Calculated properties

compound & system & method & remark & result \\
\hline
freestanding (001)-oriented HfO2 thin film 2 cation layers thick, cut from the ferroelectric orthorhombic Pca2_1 phase & c as the polar axis, uptake of 2 H2O per surface plus transfer of 1 H⁺ from the positive to the negative surface, cell area 26 Å² & LDA on r2SCAN+rVV10 geometries & not checked against measurements; sensitive to the arrangement of H & ΔE_vac (P+ surface minus P− surface) -0.16 eV \\
freestanding (011)-oriented ZrO2 thin film 8 cation layers thick, cut from the ferroelectric orthorhombic Pca2_1 phase & c as the polar axis, uptake of 1 H2O per surface in a 38 Å² cell & PBEsol on r2SCAN+rVV10 geometries & not checked against measurements; it may have no barrier to the lower form; sensitive to the arrangement of H; only metastable & ΔE_vac (P+ surface minus P− surface) -1.75 eV \\
freestanding (111)-oriented Hf0.5Zr0.5O2 thin film 2 cation layers thick, cut from the ferroelectric orthorhombic Pca2_1 phase & c as the polar axis, Hf and Zr alternating plane by plane, 4 O removed from each face of the 45 Å² slab cell with 2 F added for each one & HSE06 on r2SCAN+rVV10 geometries & not checked against measurements; it may have no barrier to the lower form; only metastable & ΔE_vac (P+ surface minus P− surface) -0.46 eV; ionization energy shift with respect to the bare film (referenced to the bulk band edge, average of both faces) 2.88 eV \\